With GGA-PBEsol, we obtain for randomly distributed Ga_Al substitutional defects in NiAl (Pm-3m) (concentration 12% on the aluminum sublattice, 6.1 per 100 sites overall) a density of states at the Fermi level of 0.39 states/(eV atom).
Calculations on randomly distributed Ga_Rh substitutional defects in Rh (Fm-3m) (concentration of 2.9 per 100 host sites) with r²SCAN on PBEsol geometries yield a density of states at the Fermi level of 1.2 states/(eV atom).